Fe6GaCd in P4/mmm by PET-OMat-S (machine-learned potential) => minimum optical phonon frequency ω_min at the Γ point (imaginary modes negative) 117.5 cm⁻¹
AlW4Mo5 in P4/mmm by HSE06 => minimum optical phonon frequency ω_min at the Γ point (imaginary modes negative) 47.10 cm⁻¹
Au2Rh6Zr in Immm by PET-MAD-S 1.6 (machine-learned potential) => minimum optical phonon frequency ω_min at the Γ point (imaginary modes negative) 89.52 cm⁻¹
GaCu2YCa in Imm2 by MACE-MPA-0 (machine-learned potential) => minimum optical phonon frequency ω_min at the Γ point (imaginary modes negative) 73.64 cm⁻¹
Ag3Pt5 in Amm2 by EAM (force field) => minimum optical phonon frequency ω_min at the Γ point (imaginary modes negative) 68.38 cm⁻¹
Ti3GaN in Cmcm by MACE-MPA-0 (machine-learned potential) => minimum optical phonon frequency ω_min at the Γ point (imaginary modes negative) 123.4 cm⁻¹
Zn6AuRuSr2 in C2/m by PET-MAD-S 1.6 (machine-learned potential) (remark: doubtful) => minimum optical phonon frequency ω_min at the Γ point (imaginary modes negative) 34.96 cm⁻¹
AlLaGeN2O2 in P3m1 by MACE-MPA-0 (machine-learned potential) => minimum optical phonon frequency ω_min at the Γ point (imaginary modes negative) -128.7 cm⁻¹